rhombohedral MoPd in R-3m, rhombohedral
functional: PET-OMAD-S (machine-learned potential)
formation energy: 0.09 eV per atom

antifluorite potassium hexachlororhenate(IV) in Fm-3m, cubic
functional: PBEsol
remark: not the ground state
formation energy: -1.31 eV per atom
experiment: formation enthalpy -1310.4 kJ/mol (298 K)

monoclinic Cr3W2 in C2/m, monoclinic
functional: PBEsol
formation energy: 0.10 eV per atom

Cu5Al6 in Immm
functional: optB88-vdW
remark: doubtful: it includes the strain energy of another functional's geometry
formation energy: -0.17 eV per atom